Simulation summary

Y6Zn2Bi (Immm)
functional: DFT-r2SCAN
colour CIELAB (L*): 76
colour CIELAB (a*): 2
colour CIELAB (b*): 4
colour CIELAB (C*): 5

MgZnSe2 (I-42d)
functional: r2SCAN+rVV10
shear modulus: 21.9 GPa
Young's modulus: 58.4 GPa
Poisson ratio: 0.33
density: 4.25 g/cm³
hydrostatic bulk modulus: 58.5 GPa
universal anisotropy index: 1.0

sodium promethium magnesium bromide NaPmMgBr6 (P-31c, trigonal)
functional: r2SCAN+rVV10
mean electron effective mass: 2.30 electron masses

C12H12N4 (P21/c)
functional: r2SCAN+rVV10
bulk modulus: 14 GPa

strontium thorium niobium oxide SrThNb2O8 (I-4, tetragonal)
functional: DFT-r2SCAN
mean Bader basin volume (Sr): 15.4 Å³
mean Bader basin volume (Th): 17.1 Å³
mean Bader basin volume (Nb): 10.2 Å³
mean Bader basin volume (O): 14.2 Å³

Sb2Te5 (C2/m)
functional: r2SCAN+rVV10
electron mass (along b): 0.11 m_e
electron mass (at 9° from the normal to the ab plane): 0.15 m_e
electron mass (at 9° from a): 0.99 m_e

potassium yttrium carbonate (C2/c, monoclinic)
functional: r2SCAN + SOC
valence spin splitting: 0.00 meV
valence spin splitting coefficient α: 0.00 eV Å
conduction spin splitting: 0.00 meV
conduction spin splitting coefficient α: 0.00 eV Å

sodium silver uranium sulfide Na2AgUS4 (P2/m, monoclinic)
functional: DFT-r2SCAN
net magnetic moment: 0.00 μB per atom

Tutton salt Rb2Co(SeO4)2·6H2O
functional: r2SCAN+U
other spins edge below the valence band top: 0.37 eV
other spins edge above the conduction band bottom: 0.02 eV

Ni2Pt3Ga3 intermetallic (P6_3/mcm, hexagonal)
functional: DFT-r2SCAN
absorption of a small sphere in water (400 to 700 nm): 18 μm²/μm³
absorption of a small sphere in water (700 to 1350 nm): 5.8 μm²/μm³

C1 Li2 Mn1 O7 P1 (P2_1/m, monoclinic)
functional: r2SCAN+U
electron density of states mass: 2.9 m_e
effective density of conduction states at 300 K: 1.2e+20 per cm³
distance to the next conduction band of its spin: 0.17 eV
distance to the conduction bottom of the other spin: 2.22 eV
hole mass: 7.2 m_e
hole density of states mass: 8.5 m_e

Ac1 Br1 I2 (Cmcm, orthorhombic)
functional: r2SCAN+rVV10
band centre from the valence band top (filled shells, Br 4p): -1.94 eV

Rb5Te2Cl2 (Cmce)
functional: r2SCAN+rVV10
field gradient Vzz (Te): 39.9 ×10²¹ V/m²
field gradient's asymmetry (Te): 0.17
field gradient Vzz (Cl): -0.95 ×10²¹ V/m²
field gradient's asymmetry (Cl): 0.45
quadrupole coupling size (Cl): 1.87 MHz
highest NQR line (Cl): 0.965 MHz

Y3Mg3PtGa2 (P-62m)
functional: DFT-r2SCAN
interband ε2 (3 eV): 7.2
interband ε2 (5 eV): 8.1

K4CdBi2 intermetallic (C222_1, orthorhombic)
functional: r2SCAN+rVV10
energy above hull: 8 meV/atom
cohesive energy: 1.91 eV/atom
density: 3.91 g/cm³
formation energy with spin-orbit coupling: -0.462 eV/atom

C4H8BF4N5 (P-1, triclinic)
functional: r2SCAN+rVV10
mean Bader charge (C): 1.17 e
mean Bader charge (H): 0.35 e
mean Bader charge (B): 2.52 e
mean Bader charge (N): -1.32 e
mean Bader charge (F): -0.86 e

Zr6TiZn5 intermetallic (Cmmm, orthorhombic)
functional: DFT-r2SCAN
volume: 18.8 Å³ per atom

calcium platinum silver silicide Ca2Pt4AgSi3 (P-4m2, tetragonal)
functional: DFT-r2SCAN
states at the Fermi level per eV per atom of its element (Ca 3d): 0.35
states at the Fermi level per eV per atom of its element (Pt 5d): 0.37
states at the Fermi level per eV per atom of its element (Ag 4d): 0.087
states at the Fermi level per eV per atom of its element (Si 3p): 0.59

nickel iridium telluride Ni2IrTe6 (P-31m, trigonal)
functional: r2SCAN+rVV10
resistivity times mean free path along worst axis: 27.7 ×10⁻¹⁶ Ω m²

Nb6RuPd intermetallic (Pm-3, cubic)
functional: DFT-r2SCAN
unscreened plasma energy of free electrons: 3.60 eV
lowest plasmon: 10.41 eV
plasmonic quality −ε1/ε2 at 633 nm: 0.32
sunlight absorbed by an opaque piece: 32 %
daylight through a 10 nm film: 12 %
mean interband ε2 from 800 to 2500 nm: 70

Hf3ZrIr12 (P4/mmm)
functional: DFT-r2SCAN
plasma frequency: 5.77 eV
rms Fermi velocity: 5.49 ×10⁵ m/s
resistivity times mean free path: 8.89 ×10⁻¹⁶ Ω m²
lowest plasma frequency: 5.55 eV
highest plasma frequency: 5.88 eV
resistivity times mean free path along best axis: 8.55 ×10⁻¹⁶ Ω m²

Ta4Nb3Co6 intermetallic (R-3m, rhombohedral)
functional: DFT-r2SCAN
resistivity times mean free path along worst axis: 31.1 ×10⁻¹⁶ Ω m²

Cu2 K1 Mg2 O12 V3 (C2/c, monoclinic)
functional: DFT-r2SCAN
formation energy: -2.31 eV per atom

YMg14Sb (Amm2)
functional: DFT-r2SCAN
plasma frequency: 3.89 eV
rms Fermi velocity: 5.79 ×10⁵ m/s
resistivity times mean free path: 20.5 ×10⁻¹⁶ Ω m²
lowest plasma frequency: 3.10 eV
highest plasma frequency: 4.33 eV
resistivity times mean free path along best axis: 16.8 ×10⁻¹⁶ Ω m²